- VTaC₂ (space group #143), point defect Nb_Ta (site 3 of 3), 1 of 9 replaced: DFT (PBEsol) substitutional energy 0.1 eV
- AuO (space group C2/c), (001) surface, 5.1 Å film: hybrid DFT (HSE06) ionisation energy 6.5 eV
- La₃Ir₃Ga₂ (space group #63), (010) surface plane, 11.8 Å thick layer: DFT (r2SCAN) calculated band gap 0.0 eV
- Sr₂Ru₂As₂N (space group #12), point defect P_As, 1 of 8 replaced: DFT (PBEsol) density of states within about 0.4 eV of the Fermi energy 0.486 states/eV per atom
- ordered Mg₃In₀.₅Al₀.₅ (space group #123), point defect Cd_Mg (next to 4 In and 8 Mg), 1 of 24 replaced: hybrid DFT (HSE06) substitutional energy 0.0 eV
- Cu₈Zn₄Al₇Ga (space group #42): SevenNet-l3i5 (machine-learned potential) transverse acoustic velocity v_T in polycrystalline form 2.199 km s⁻¹, θ_D from elastic constants 300.7 K
- Ta₂Mo₂C₃ (space group #12), (010) surface plane, 6.2 Å thick layer: AM05 electron work function 3.5 eV
- PdAuAg4 (space group C2/m), (010) surface, 6.1 Å film: DFT (r2SCAN) average nearest-neighbor distance 2.833 angstrom, vertical distance between the film's topmost and bottommost nuclei 4.099 angstrom, minimum distance between any two atoms 2.818 angstrom
- Hf₂TiC₃ (space group #164), point defect Hf_Ti⁰, 48-atom host supercell, chemical potentials taken from the elemental phases: r2SCAN+rVV10 ΔE_f -0.3 eV
- CoPtNi2 (space group I4/mmm), Cu substituting for Co, 1 in 8: MS0 (remark: doubtful: the cells may be in different spin or electronic states, so their differences needn't come from the stated change) density of states within about 0.4 eV of the Fermi energy 0.598 states/eV per atom, degree of spin polarisation around E_F -45.10 %, net magnetic moment of the simulation cell (spin only) 30.45 μ_B, max. atomic spin moment m_s 2.117 μ_B
- In₃AlP₂As₂ (space group #156), point defect Alᵢ⁰, 32 atoms/cell: WC (remark: doubtful) net magnetic moment of the simulation cell (spin only) 0.462 μ_B, max. atomic spin moment m_s 0.050 μ_B
- TiSi₄C₅ (space group #82), point defect Si_C⁰ (next to 3 Si and 1 Ti), 40 atoms/cell: hybrid DFT (HSE06) calculated largest eigenvalue gap in the neighborhood of the Fermi level 1.766 eV, calculated occupied-unoccupied gap 1.766 eV
- scheelite-type CaMoO4 (space group I41/a), (001) surface, 5.7 Å film: CHGNet 0.3.0 (machine-learned potential) surface formation energy 0.3 J m⁻²
- NbWAl₆ (space group #12), point defect V_Al⁰ (next to 8 Al, 3 Nb and 1 W), 24-atom host supercell, chemical potentials taken from the elemental phases: MACE-MPA-0 (machine-learned potential) ΔE_f 1.9 eV
- wurtzite zinc sulfide (space group #186), point defect Na_Zn, 1 of 18 replaced: DFT (r2SCAN) substitutional energy 1.4 eV
- ordered Hf₀.₂₅Ti₀.₇₅Zn (space group #123), point defect V_Hf⁰, 32 atoms/cell: PBEsol+SOC (remark: doubtful: the moment doesn't fit the electron count, so bands are partly filled on this k-mesh) net magnetic moment of the simulation cell (spin only) 0.565 μ_B, max. atomic spin moment m_s 0.058 μ_B, magnitude of the largest atomic orbital magnetic moment 0.002 μ_B
- antimony sulfobromide (space group #62), point defect S_Sb⁰, 24 atoms/cell: HSE06+D3(BJ) (remark: doubtful) calculated largest eigenvalue gap in the neighborhood of the Fermi level 0.813 eV [experiment: undoped SbSBr (SbSI type, Pnma): band gap = 2.22 eV]
- Sc₄PtNi₂Au (space group #166), (101̄0) surface plane, 5.3 Å thick layer: HSE03 calculated band gap 0.0 eV
- IrBiS (space group #198): DFT (PBEsol) shear modulus (VRH average) 78.97 GPa, isotropic Young's modulus in the Voigt–Reuss–Hill (VRH) scheme 200.8 GPa, C11 278.6 GPa, C12 80.18 GPa, C44 67.74 GPa, Poisson's ratio from the Hill-averaged bulk and shear moduli 0.271
- Sc₂Sb (space group #129), (101) surface plane, 7.3 Å thick layer: HISS+SOC ionisation energy 2.4 eV
- GaAl₃As₂Sb₂ (space group #156), point defect Hg_Ga, 1 of 4 replaced: DFT (PBEsol) calculated occupied-unoccupied gap 0.000 eV
- CuHgInTe₃ (space group #8), (010) surface plane, 8.9 Å thick layer: r2SCAN+D3(BJ)-ATM+SOC (remark: doubtful: it includes the strain energy of another functional's geometry) surface formation energy 0.4 J m⁻²
- A-type gadolinium oxide, point defect H_O (4-fold site), 1 of 18 replaced: DFT (PBEsol) net magnetic moment of the simulation cell (spin only) 83 μ_B, max. atomic spin moment m_s 6.804 μ_B
- strontium peroxide (space group #63), point defect In_Sr, 1 of 12 replaced: DFT (LDA) net magnetic moment of the simulation cell (spin only) 1 μ_B, max. atomic spin moment m_s 0.213 μ_B
- HfTa₄Si₃ (space group #140), (101) surface plane, 11.3 Å thick layer: HSE12s density of states within about 0.2 eV of the Fermi energy 0.459 states/eV per atom
- LaYPt2 (space group Amm2): MS-B86bl (remark: doubtful: it includes the strain energy of another functional's geometry) heat of formation -1.2 eV per atom
- Sr₂SnSb₂ (space group #127), point defect V_Sn⁰, 30-atom host supercell, chemical potentials taken from the elemental phases: hybrid DFT (HSE06) (remark: doubtful: it includes the strain energy of another functional's geometry) ΔE_f -0.3 eV
- cadmium iodide, point defect Zn_Cd in a sheet, 1 of 16 replaced: DFT (r2SCAN) cell parameter a 4.288 angstrom, vertical distance between the top and bottom atoms 3.446 angstrom, average bond length at the dopant site (6 nearest neighbors) 2.889 angstrom, ΔA_atom/A_atom -0.592 %
- La₂AgIn₃ (space group #156): hybrid DFT (HSE06) density of states within about 0.4 eV of the Fermi energy 0.239 states/eV per atom
- HgGeF₆ (space group #148), point defect V_F⁰, 32-atom host supercell, chemical potentials taken from the elemental phases: DFT (r2SCAN) ΔE_f 4.1 eV
- YScO3 (space group Pnma), La substituting for Y, 1 in 8: DFT (PBEsol) substitutional energy 0.3 eV
- Fe₃Si₄ (space group #12), (010) surface plane, 3.6 Å thick layer: LDA+SOC magnetic moment 0.8 μ_B/atom